At the r²SCAN+U level, SrV3O8 (C2/m) shows a Θ$_{CW}$ of 2.2 K.